Crystal & Space group & Case & Functional & Remark & Surface energy [J/m2] \\
\hline
WIr$_{3}$Co$_{2}$(110) surface & C2/m & t$_{film}$ = 5.1 Å & HSE06 hybrid DFT & doubtful: it includes the strain energy of another functional's geometry & 2.77 \\
fluorite-type platinum dialuminide(311) surface & Fm$\bar{3}$m & t$_{film}$ = 3.6 Å & r2SCAN meta-GGA & - & 1.82 \\
HgSbTeI(010) surface & Cm & t$_{film}$ = 6.4 Å & HSE06 hybrid DFT & - & 0.30 \\
Ta3Cu2Al3 & P3m1 & (11-20) surface, 6.5 Å film & r2SCAN meta-GGA & - & 1.80 \\
RuSbAs(100) surface & P2$_{1}$/c & t$_{film}$ = 10.8 Å & HISS+SOC & doubtful: it includes the strain energy of another functional's geometry & 1.47 \\
Pd$_{5}$Zn$_{4}$Al(110) surface & P4/mmm & t$_{film}$ = 4.4 Å & HSE12s & doubtful: it includes the strain energy of another functional's geometry & 1.24 \\
In$_{2}$GaAlSe$_{6}$(001) surface & C2/c & t$_{film}$ = 5.3 Å & HISS & doubtful: it includes the strain energy of another functional's geometry & 0.11 \\
FrCrSe$_{2}$(11$\bar{2}$0) surface & R3m & t$_{film}$ = 5.8 Å & DFT (PBEsol) & - & 0.38 \\
MgTl2SiTe4 & I-42m & (100) surface, 8.3 Å film & HSE06 hybrid DFT & - & 0.13 \\
Na3Bi & P-3c1 & (10-11) surface, 10.3 Å film & r2SCAN+D4 & - & 0.48 \\
Y$_{3}$Au$_{5}$(10$\bar{1}$0) surface & P$\bar{6}$2m & t$_{film}$ = 12.6 Å & r2SCAN+SOC & doubtful: it includes the strain energy of another functional's geometry & 1.34 \\
Ti5Ni3 & P4/mmm & (110) surface, 4.2 Å film & r2SCAN meta-GGA & - & 1.93 \\
InGa$_{4}$PAs$_{4}$(11$\bar{2}$0) surface & R3m & t$_{film}$ = 6.0 Å & HSE06 hybrid DFT & - & 0.66 \\
TiCrC(11$\bar{2}$0) surface & R3m & t$_{film}$ = 5.9 Å & MACE-MPA-0 (machine-learned potential) & - & 2.66 \\
RbAuCdS$_{2}$(001) surface & Pcca & t$_{film}$ = 13.9 Å & r2SCAN meta-GGA & - & 0.60 \\
YNi$_{2}$In(10$\bar{1}$0) surface & P6$_{3}$/mmc & t$_{film}$ = 11.3 Å & HSE12s & doubtful: it includes the strain energy of another functional's geometry & 1.61 \\
KZnSb(11$\bar{2}$0) surface & P$\bar{6}$m2 & t$_{film}$ = 4.5 Å & DFT-LDA & - & 0.56 \\
TiV2WN2 & Imm2 & (010) surface, 8.4 Å film & r2SCAN+SOC & doubtful: it includes the strain energy of another functional's geometry & 2.11 \\
NbZnGa(100) surface & P4/nmm & t$_{film}$ = 5.5 Å & HSE06 hybrid DFT & doubtful: it includes the strain energy of another functional's geometry & 2.00 \\
Hf$_{3}$N$_{2}$(10$\bar{1}$1) surface & R$\bar{3}$c & t$_{film}$ = 6.8 Å & MS-PBEl & doubtful: it includes the strain energy of another functional's geometry & 2.30 \\
MgLaCu2Al & I-4m2 & (100) surface, 6.2 Å film & HSE06 hybrid DFT & doubtful: it includes the strain energy of another functional's geometry & 1.10 \\
AgCuZn$_{2}$(100) surface & I$\bar{4}$m2 & t$_{film}$ = 7.4 Å & r2SCAN meta-GGA & - & 1.25 \\
CaCuPtGe$_{2}$(100) surface & I$\bar{4}$m2 & t$_{film}$ = 6.3 Å & HSE12+SOC & doubtful: it includes the strain energy of another functional's geometry & 1.07 \\
Ga$_{5}$P$_{2}$As$_{2}$Sb(100) surface & C2 & t$_{film}$ = 8.9 Å & TM & doubtful: it includes the strain energy of another functional's geometry & 1.00 \\
Hf$_{3}$Zr$_{2}$Mn(100) surface & Cmmm & t$_{film}$ = 9.7 Å & MACE-MPA-0 (machine-learned potential) & - & 1.36 \\
lithia(001) surface & P4$_{2}$/mnm & t$_{film}$ = 18.4 Å & DFT (PBEsol) & - & 1.22 \\
HfRhPdSn(110) surface & F$\bar{4}$3m & t$_{film}$ = 4.6 Å & HSE03 & doubtful: it includes the strain energy of another functional's geometry & 1.33 \\
CdHgS$_{2}$(11$\bar{2}$0) surface & P3m1 & t$_{film}$ = 8.3 Å & DFT (PBEsol) & - & 0.29 \\
Mg$_{2}$Sc$_{2}$Ag$_{3}$(0001) surface & R$\bar{3}$m & t$_{film}$ = 7.1 Å & r2SCAN meta-GGA & - & 0.78 \\
plutonium(III) oxybromide(100) surface & P4/nmm & t$_{film}$ = 6.1 Å & DFT (PBEsol) & - & 0.82 \\
ZrNbNO$_{3}$(100) surface & P2$_{1}$ & t$_{film}$ = 14.9 Å & OFR2 & doubtful: it includes the strain energy of another functional's geometry & 1.35 \\
Ca$_{3}$Mg$_{2}$Al(110) surface & P4/mmm & t$_{film}$ = 5.4 Å & r2SCAN meta-GGA & - & 0.67 \\